Crystal & Space group & Method & Result & measured \\
\hline
inverse Heusler SnNiMn$_{2}$ & - & DFT-r2SCAN & theoretical density 8.04 g/cc; energy relative to competing phases 58 meV per atom; crystal binding energy relative to isolated atoms 3.71 eV per atom; D(E$_{F}$) 0.57 per eV per atom & - \\
PtFe$_{6}$MnN$_{2}$ & I4/mmm, No. 139 & DFT-r2SCAN & theoretical density 8.98 g/cc; crystal binding energy relative to isolated atoms 4.86 eV per atom; D(E$_{F}$) 0.299 per eV per atom & - \\
V$_{2}$SiO$_{4}$ & Fd$\bar{3}$m, No. 227 & DFT-r2SCAN & theoretical density 4.66 g/cc; energy relative to competing phases -16 meV per atom; crystal binding energy relative to isolated atoms 6.25 eV per atom & - \\
Co$_{2}$CuO$_{4}$ & I4$_{1}$/amd, No. 141 & DFT-r2SCAN & theoretical density 6.35 g/cc; energy relative to competing phases -22 meV per atom; crystal binding energy relative to isolated atoms 4.72 eV per atom & - \\
Ni2In-type CoMnSi & P6$_{3}$/mmc, No. 194 & DFT-r2SCAN & theoretical density 6.77 g/cc; energy relative to competing phases 90 meV per atom; crystal binding energy relative to isolated atoms 4.58 eV per atom; D(E$_{F}$) 0.41 per eV per atom & - \\
CaBaSiO$_{4}$ & P3m1, No. 156 & DFT-r2SCAN & theoretical density 4.39 g/cc; energy relative to competing phases 47 meV per atom; crystal binding energy relative to isolated atoms 6.13 eV per atom & - \\
FeF$_{3}$ & R32, No. 155 & r2SCAN+U & theoretical density 3.90 g/cc; energy relative to competing phases 12 meV per atom & FeF3 (D0_12, R-3c): density = 3.52 g/cm³ \\
CoLaO$_{2}$F & Pnma, No. 62 & DFT-r2SCAN & theoretical density 6.45 g/cc; crystal binding energy relative to isolated atoms 5.85 eV per atom & - \\
BaYMgO$_{5}$B & P4bm, No. 100 & DFT-r2SCAN & theoretical density 5.18 g/cc; energy relative to competing phases 61 meV per atom; crystal binding energy relative to isolated atoms 6.33 eV per atom & - \\
Mn$_{2}$AsP & P$\bar{6}$m2, No. 187 & DFT-r2SCAN & theoretical density 5.74 g/cc; energy relative to competing phases 17 meV per atom; crystal binding energy relative to isolated atoms 3.66 eV per atom; D(E$_{F}$) 0.44 per eV per atom & - \\
RaFe2AsP & I4mm & DFT-r2SCAN & theoretical density 6.89 g/cc; energy relative to competing phases 5 meV per atom; crystal binding energy relative to isolated atoms 4.09 eV per atom; D(E$_{F}$) 0.07 per eV per atom & - \\
K6MoPO6F5 & P3m1 & DFT-r2SCAN & theoretical density 2.82 g/cc; energy relative to competing phases 31 meV per atom; crystal binding energy relative to isolated atoms 4.52 eV per atom & - \\
Tc$_{2}$SrO$_{6}$ & P4$_{2}$/mnm, No. 136 & DFT-r2SCAN & theoretical density 5.61 g/cc; energy relative to competing phases 187 meV per atom; crystal binding energy relative to isolated atoms 5.37 eV per atom; D(E$_{F}$) 0.45 per eV per atom & - \\
Mn$_{2}$YLaSi$_{2}$ & P4mm, No. 99 & DFT-r2SCAN & theoretical density 5.25 g/cc; crystal binding energy relative to isolated atoms 4.60 eV per atom; D(E$_{F}$) 0.534 per eV per atom & - \\
Hf$_{2}$BP & P6$_{3}$/mmc, No. 194 & DFT-r2SCAN & theoretical density 10.27 g/cc; energy relative to competing phases 122 meV per atom; crystal binding energy relative to isolated atoms 6.64 eV per atom; D(E$_{F}$) 0.25 per eV per atom & - \\
orthorhombic MnP & - & DFT-r2SCAN & theoretical density 5.78 g/cc; energy relative to competing phases -54 meV per atom; crystal binding energy relative to isolated atoms 3.87 eV per atom; D(E$_{F}$) 0.47 per eV per atom & density = 5.706 g/cm³ (X-ray) \\
MnYSi & P4/nmm, No. 129 & DFT-r2SCAN & theoretical density 4.93 g/cc; energy relative to competing phases -22 meV per atom; crystal binding energy relative to isolated atoms 4.68 eV per atom; D(E$_{F}$) 0.38 per eV per atom & - \\
Co$_{3}$Ti & Fm$\bar{3}$m, No. 225 & DFT-r2SCAN & theoretical density 7.72 g/cc; energy relative to competing phases 55 meV per atom; crystal binding energy relative to isolated atoms 4.87 eV per atom; D(E$_{F}$) 1.16 per eV per atom & - \\
Ni$_{3}$CuO$_{4}$ & P4/nmm, No. 129 & PBE+U & theoretical density 6.56 g/cc; D(E$_{F}$) 0.32 per eV per atom & - \\
SrZnC$_{2}$O$_{6}$ & I$\bar{4}$2d, No. 122 & DFT-r2SCAN & theoretical density 3.35 g/cc; energy relative to competing phases 119 meV per atom; crystal binding energy relative to isolated atoms 5.45 eV per atom & - \\
MnO & P42/mnm & r2SCAN+U & theoretical density 4.23 g/cc; energy relative to competing phases 36 meV per atom & MnO (Fm-3m): density = 5.39 g/cm³ (single crystal, 298 K) \\
ZnLuPO & R$\bar{3}$m, No. 166 & DFT-r2SCAN & theoretical density 7.54 g/cc; energy relative to competing phases -9 meV per atom; crystal binding energy relative to isolated atoms 5.01 eV per atom & - \\
GaCuNi$_{2}$Mn$_{2}$ & I4mm, No. 107 & DFT-r2SCAN & theoretical density 8.01 g/cc; crystal binding energy relative to isolated atoms 4.01 eV per atom; D(E$_{F}$) 0.357 per eV per atom & - \\
Fe$_{2}$Ba$_{3}$O$_{5}$F$_{2}$ & I4/mmm, No. 139 & DFT-r2SCAN & theoretical density 5.97 g/cc; energy relative to competing phases -5 meV per atom; crystal binding energy relative to isolated atoms 5.42 eV per atom & - \\
ZnNiMn & P4mm, No. 99 & DFT-PBE & theoretical density 7.79 g/cc; energy relative to competing phases 97 meV per atom; crystal binding energy relative to isolated atoms 3.33 eV per atom; D(E$_{F}$) 0.60 per eV per atom & - \\
CmNiSnH2 & P63/mmc & DFT-r2SCAN & theoretical density 10.36 g/cc; energy relative to competing phases 16 meV per atom; crystal binding energy relative to isolated atoms 3.78 eV per atom; D(E$_{F}$) 0.27 per eV per atom & - \\
LiCl & F-43m & DFT-r2SCAN & theoretical density 1.72 g/cc; energy relative to competing phases 6 meV per atom; crystal binding energy relative to isolated atoms 3.50 eV per atom & LiCl (Fm-3m): density = 2.07 g/cm³ (theoretical density), cohesive energy = 689.66 kJ/mol, or 3.5739 eV per atom (298 K) \\
MgLi$_{2}$F$_{4}$ & Imma, No. 74 & DFT-r2SCAN & theoretical density 2.71 g/cc; energy relative to competing phases 22 meV per atom; crystal binding energy relative to isolated atoms 4.63 eV per atom & - \\
AlSr$_{3}$O$_{4}$F & I4/mcm, No. 140 & DFT-r2SCAN & theoretical density 4.87 g/cc; energy relative to competing phases -22 meV per atom; crystal binding energy relative to isolated atoms 5.71 eV per atom & - \\
AlBa$_{2}$F$_{7}$ & P4/nmm, No. 129 & DFT-r2SCAN & theoretical density 4.69 g/cc; energy relative to competing phases 68 meV per atom; crystal binding energy relative to isolated atoms 5.43 eV per atom & - \\
Co$_{5}$Ta$_{3}$B$_{2}$ & P4/mbm, No. 127 & DFT-r2SCAN & theoretical density 12.40 g/cc; crystal binding energy relative to isolated atoms 6.36 eV per atom; D(E$_{F}$) 0.46 per eV per atom & - \\
Mn$_{2}$BaO$_{3}$ & Immm, No. 71 & DFT-r2SCAN & theoretical density 5.85 g/cc; energy relative to competing phases 9 meV per atom; crystal binding energy relative to isolated atoms 5.08 eV per atom & - \\